According to r2SCAN+rVV10, the rhombohedral ordered Hg0.2Zn0.8S0.2Te0.8 (11-20) surface (No. 160) (8.5 Å slab) has a surface energy σ of 0.30 J/m².
According to DFT (PBEsol), cubic lanthanum chromium fluoride LaCrF6 (No. 225) (remark: without LO-TO splitting) has a highest optical phonon frequency at Γ of 614 cm⁻¹.